Calculated properties

We ran mBJ on ferroelectric LiTaO3 [R3c] (+3% biaxial strain in the (0001) plane) and found that its theoretical smallest direct gap is 4.983 eV. In experiments on unstrained LiTaO3 (R3c), the smallest direct gap is 4.9 eV (298 K). When barium hydride nitride (Ba2NH) [P-3m1] is calculated with DD-r2SCANH, the theoretical smallest direct gap is 2.639 eV. When ordered ZnSe0.5S0.5 [R3m] is calculated with r2SCAN (remark: doubtful: the cell may not be fully relaxed), the theoretical smallest direct gap is 1.020 eV. When PbCs2Cl2At2 [I4/mmm] (under 6 GPa pressure) is calculated with AM05, the theoretical smallest direct gap is 1.871 eV. We ran DD-r2SCANH on disodium telluride (Na2Te) [P4/nmm] and found that its theoretical smallest direct gap is 3.220 eV. When Na4H4TeS3 [Cm] is calculated with HSE06, the theoretical smallest direct gap is 1.765 eV. When PtSnS4 [P-3m1] (+3% uniaxial strain parallel to [1-100]) is calculated with HSE06+D3(BJ), the theoretical smallest direct gap is 2.102 eV. We ran evGW0@r2SCAN on ordered BaTeSe0.5S0.5 [P1] (-1.2% equibiaxial strain in (001)) and found that its theoretical smallest direct gap is 2.164 eV. We ran PBEsol on ordered In0.2Al0.8As0.8P0.2 [R3m] and found that its theoretical smallest direct gap is 1.046 eV. We ran r2SCAN+SOC on K2NaLuF6 [I4/m] (on the lattice of Rb2NaLuF6) and found that its theoretical smallest direct gap is 5.583 eV. We ran PBEsol0 on tetragonal zirconium oxide (+3% [100]/[001] shear strain) and found that its theoretical smallest direct gap is 6.500 eV. Experiment gives ZrO2 (tetragonal, P42/nmc) a smallest direct gap of 5.87 eV (film, nanostructure, 5 nm layers in Al2O3 nanolaminate, Al2O3 absorption subtracted, optical transmission and reflection). When KBeAs [P-6m2] (on the lattice of KBeP) is calculated with HSE06, the theoretical smallest direct gap is 1.668 eV.